First-principles data

C16 copper dialuminide, (321) facet / GGA-PBEsol / surface energy σ 1.36 J/m^2
Mg2Ni3Pt [#63], (130) facet / r²SCAN / surface energy σ 1.71 J/m^2